Simulation summary

Crystal  Symmetry  Method  Result
lithium metathiogermanate (Li2GeS3)  Cmc2_1  r2SCAN  conduction-band density-of-states effective mass 2.0 mₑ; electron effective density of states (Nc) at room temperature 7e+19 cm^-3; gap to the next-higher conduction band 0.19 eV; effective mass of holes 1.2 mₑ; m*_DOS,h 2.1 mₑ; effective density of states in the valence band at room temperature 7.9e+19 cm^-3
yttrium copper scandium sulfide (YCuSc4S8)  R3m  r2SCAN  conduction-band density-of-states effective mass 1.7 mₑ; electron effective density of states (Nc) at room temperature 5.4e+19 cm^-3; gap to the next-higher conduction band 0.00 eV; effective mass of holes 2.9 mₑ; m*_DOS,h 5.7 mₑ; effective density of states in the valence band at room temperature 3.4e+20 cm^-3
strontium beryllium oxide (Sr3Be2O5)  P2_1/c  r2SCAN  conduction-band density-of-states effective mass 0.46 mₑ; electron effective density of states (Nc) at room temperature 7.8e+18 cm^-3; gap to the next-higher conduction band 0.59 eV; effective mass of holes 3.0 mₑ; m*_DOS,h 3.7 mₑ; effective density of states in the valence band at room temperature 1.8e+20 cm^-3
Sc11Sb3O24  P1  r2SCAN  conduction-band density-of-states effective mass 1.3 mₑ; electron effective density of states (Nc) at room temperature 3.6e+19 cm^-3; gap to the next-higher conduction band 0.94 eV; effective mass of holes 4.7 mₑ; m*_DOS,h 8.7 mₑ; effective density of states in the valence band at room temperature 6.4e+20 cm^-3
Ce4MoO10  R-3m  r2SCAN+U  conduction-band density-of-states effective mass 20 mₑ; electron effective density of states (Nc) at room temperature 2.2e+21 cm^-3; E(next same-spin CB) − E(lowest CB) 0.02 eV; separation between the spin-up and spin-down conduction band minima 0.01 eV; effective mass of holes 5.1 mₑ; m*_DOS,h 6.1 mₑ
samarium gold oxide (Sm3AuO6)  P-1  r2SCAN  conduction-band density-of-states effective mass 3.3 mₑ; electron effective density of states (Nc) at room temperature 1.5e+20 cm^-3; gap to the next-higher conduction band 2.81 eV; effective mass of holes 2.1 mₑ; m*_DOS,h 3.2 mₑ; effective density of states in the valence band at room temperature 1.4e+20 cm^-3
SrAl2Ge2O8  P-3  r2SCAN  conduction-band density-of-states effective mass 0.45 mₑ; electron effective density of states (Nc) at room temperature 7.5e+18 cm^-3; gap to the next-higher conduction band 2.08 eV; effective mass of holes 11 mₑ; m*_DOS,h 15 mₑ; effective density of states in the valence band at room temperature 1.4e+21 cm^-3
Fr2AmO4  I4/mmm  r2SCAN  conduction-band density-of-states effective mass 8.4 mₑ; electron effective density of states (Nc) at room temperature 6.1e+20 cm^-3; E(next same-spin CB) − E(lowest CB) 0.19 eV; effective mass of holes 4.9 mₑ; m*_DOS,h 7.3 mₑ; effective density of states in the valence band at room temperature 5e+20 cm^-3
barium calcium telluride (BaCaTe2)  R3m  r2SCAN+rVV10  conduction-band density-of-states effective mass 1.3 mₑ; electron effective density of states (Nc) at room temperature 3.8e+19 cm^-3; gap to the next-higher conduction band 1.65 eV; effective mass of holes 0.42 mₑ; m*_DOS,h 0.58 mₑ; effective density of states in the valence band at room temperature 1.1e+19 cm^-3
manganese chromium selenide (MnCr2Se4)  Fd-3m  r2SCAN  conduction-band density-of-states effective mass 1.1 mₑ; electron effective density of states (Nc) at room temperature 2.9e+19 cm^-3; E(next same-spin CB) − E(lowest CB) 0.00 eV; separation between the spin-up and spin-down conduction band minima 0.52 eV; effective mass of holes 1.6 mₑ; m*_DOS,h 2.1 mₑ
cesium neodymium terbium sulfide (Cs2NdTbS4)  P-3m1  r2SCAN+rVV10  conduction-band density-of-states effective mass 1.3 mₑ; electron effective density of states (Nc) at room temperature 3.6e+19 cm^-3; gap to the next-higher conduction band 0.34 eV; effective mass of holes 1.5 mₑ; m*_DOS,h 3.9 mₑ; effective density of states in the valence band at room temperature 1.9e+20 cm^-3
Rb3Ca2PbF9  P-3m1  r2SCAN  conduction-band density-of-states effective mass 1.6 mₑ; electron effective density of states (Nc) at room temperature 4.9e+19 cm^-3; gap to the next-higher conduction band 0.36 eV; effective mass of holes 19 mₑ; m*_DOS,h 17 mₑ; effective density of states in the valence band at room temperature 1.7e+21 cm^-3
silver tantalum selenide (Ag3TaSe4)  P-43m  r2SCAN+rVV10  conduction-band density-of-states effective mass 1.8 mₑ; electron effective density of states (Nc) at room temperature 6.3e+19 cm^-3; gap to the next-higher conduction band 0.30 eV; effective mass of holes 0.74 mₑ; m*_DOS,h 1.9 mₑ; effective density of states in the valence band at room temperature 6.7e+19 cm^-3
Mn3B7O13Br  F-43c  r2SCAN+U  conduction-band density-of-states effective mass 1.3 mₑ; electron effective density of states (Nc) at room temperature 3.6e+19 cm^-3; E(next same-spin CB) − E(lowest CB) 0.20 eV; effective mass of holes 29 mₑ; m*_DOS,h 18 mₑ; effective density of states in the valence band at room temperature 1.9e+21 cm^-3
sodium scandium plutonium selenide (Na3ScPu2Se6)  C2/m  r2SCAN+rVV10  conduction-band density-of-states effective mass 12 mₑ; electron effective density of states (Nc) at room temperature 1e+21 cm^-3; E(next same-spin CB) − E(lowest CB) 0.00 eV; separation between the spin-up and spin-down conduction band minima 0.65 eV; effective mass of holes 0.63 mₑ; m*_DOS,h 0.62 mₑ
RbNa2Ge2Br7  Imm2  r2SCAN+rVV10  conduction-band density-of-states effective mass 1.1 mₑ; electron effective density of states (Nc) at room temperature 2.9e+19 cm^-3; gap to the next-higher conduction band 0.30 eV; effective mass of holes 0.29 mₑ; m*_DOS,h 0.85 mₑ; effective density of states in the valence band at room temperature 2e+19 cm^-3
lithium silver copper bromide (LiAgCuBr4)  Imma  r2SCAN+rVV10  conduction-band density-of-states effective mass 0.67 mₑ; electron effective density of states (Nc) at room temperature 1.4e+19 cm^-3; E(next same-spin CB) − E(lowest CB) 0.14 eV; effective mass of holes 3.6 mₑ; m*_DOS,h 8.0 mₑ; effective density of states in the valence band at room temperature 5.7e+20 cm^-3
K3EuSb2O6  P-3m1  r2SCAN  conduction-band density-of-states effective mass 5.2 mₑ; electron effective density of states (Nc) at room temperature 3e+20 cm^-3; E(next same-spin CB) − E(lowest CB) 2.56 eV; separation between the spin-up and spin-down conduction band minima 2.62 eV; effective mass of holes 4.1 mₑ; m*_DOS,h 6.0 mₑ
CaFe2O4  I41/amd  r2SCAN+U  conduction-band density-of-states effective mass 18 mₑ; electron effective density of states (Nc) at room temperature 1.9e+21 cm^-3; E(next same-spin CB) − E(lowest CB) 0.00 eV; effective mass of holes 7.5 mₑ; m*_DOS,h 12 mₑ; effective density of states in the valence band at room temperature 1e+21 cm^-3
alpha-tellurium(IV) oxide  -  r2SCAN  conduction-band density-of-states effective mass 2.7 mₑ; electron effective density of states (Nc) at room temperature 1.1e+20 cm^-3; gap to the next-higher conduction band 0.71 eV; effective mass of holes 2.4 mₑ; m*_DOS,h 6.8 mₑ; effective density of states in the valence band at room temperature 4.4e+20 cm^-3
manganese chromium tantalum oxide (Mn2CrTaO6)  R3  r2SCAN+U  conduction-band density-of-states effective mass 6.3 mₑ; electron effective density of states (Nc) at room temperature 4e+20 cm^-3; E(next same-spin CB) − E(lowest CB) 0.00 eV; effective mass of holes 8.1 mₑ; m*_DOS,h 11 mₑ; effective density of states in the valence band at room temperature 8.9e+20 cm^-3
LiAlB14  Imma  r2SCAN  conduction-band density-of-states effective mass 0.75 mₑ; electron effective density of states (Nc) at room temperature 1.6e+19 cm^-3; gap to the next-higher conduction band 1.58 eV; effective mass of holes 0.82 mₑ; m*_DOS,h 0.83 mₑ; effective density of states in the valence band at room temperature 1.9e+19 cm^-3
barium iron sulfide (Ba6Fe8S15)  I4/m  r2SCAN  conduction-band density-of-states effective mass 3.5 mₑ; electron effective density of states (Nc) at room temperature 1.7e+20 cm^-3; E(next same-spin CB) − E(lowest CB) 0.00 eV; effective mass of holes 20 mₑ; m*_DOS,h 11 mₑ; effective density of states in the valence band at room temperature 8.5e+20 cm^-3
CeHg3Se2F6  C2/m  r2SCAN+rVV10  conduction-band density-of-states effective mass 20 mₑ; electron effective density of states (Nc) at room temperature 2.2e+21 cm^-3; gap to the next-higher conduction band 0.05 eV; effective mass of holes 1.4 mₑ; m*_DOS,h 3.0 mₑ; effective density of states in the valence band at room temperature 1.3e+20 cm^-3